Within HSE06//r2SCAN+rVV10, the removal of one surface atom as H2O(g) on hydroxylated monoclinic HfO<sub>2</sub>(-111) with 2.3 terminal and 2.3 bridging OH per nm², after adsorption of 3.1 HCl per nm² (1.31 nm² supercell) (remark: not checked against measurements; a rebuilt layer, which a real surface needn't reach; an upper bound) is found to have an E<sub>rem</sub>, lowest value among the sites found, any ligands sourced from the surface of 1.06 eV.
Within rev-vdW-DF2//r2SCAN+rVV10, the removal of one surface atom as SiH(g) on initially bare Si(111), with adatoms and rest atoms (2×2), after adsorbing 5.2 H per nm² (1.53 nm² cell) (remark: not checked against measurements; a rebuilt layer, which a real surface needn't reach; an upper bound) is found to have an E<sub>rem</sub>, lowest value among the sites found, any ligands sourced from the surface of 4.80 eV.
The removal of one surface atom as ZrBr4(g) on initially bare monoclinic ZrO2(-111), after adsorbing 10.5 HBr per nm² (1.33 nm² cell) was studied in r2SCAN+rVV10 (remark: not checked against measurements; a rebuilt layer, which a real surface needn't reach; an upper bound), where its E<sub>rem</sub>, lowest value among the sites found, any ligands sourced from the surface equals 1.42 eV.
Within rev-vdW-DF2//r2SCAN+rVV10, the removal of one surface atom as NH3(g) on H-covered TiN(100) at a coverage of 8.4 H atoms/nm², starting from the clean surface (0.71 nm² supercell) (remark: not checked against measurements; a rebuilt layer, which a real surface needn't reach; an upper bound) is found to have an E<sub>rem</sub>, lowest value among the sites found, any ligands sourced from the surface of 1.38 eV.
Within rev-vdW-DF2//r2SCAN+rVV10, the removal of one surface atom as IrF6(g) on initially bare Ir(111), after adsorbing 15.7 F per nm² (0.76 nm² cell) (remark: not checked against measurements; an upper bound) is found to have an E<sub>rem</sub>, lowest value among the sites found, any ligands sourced from the surface of 5.27 eV.
The removal of one surface atom as CH4(g) on bare 2×1-reconstructed diamond(100), dimers symmetric, following hydrogen adsorption to 23.7 × 10¹⁴ cm⁻² (1.01 nm² supercell) was studied in r2SCAN+rVV10 (remark: not checked against measurements; a rebuilt layer, which a real surface needn't reach; an upper bound; r2SCAN+rVV10's magnetism here may be an artefact), where its E<sub>rem</sub>, lowest value among the sites found, any ligands sourced from the surface equals 3.11 eV.
The removal of one surface atom as AlF3(g) on initially bare α-Al2O3(0001), after adsorbing 15.3 HF per nm² (1.37 nm² cell) was studied in r2SCAN+rVV10 (remark: not checked against measurements; a rebuilt layer, which a real surface needn't reach; an upper bound), where its E<sub>rem</sub>, lowest value among the sites found, any ligands sourced from the surface equals 5.83 eV.
Within RPBE//r2SCAN+rVV10, the removal of one surface atom as GeBr4(g) on Ge(100) slab with Br surface coverage of 7.8 atoms per square nanometre, built from the bare p(2×2) surface with buckled dimers (1.28 nm² supercell) (remark: not checked against measurements; a rebuilt layer, which a real surface needn't reach; an upper bound) is found to have an E<sub>rem</sub>, lowest value among the sites found, any ligands sourced from the surface of 0.64 eV.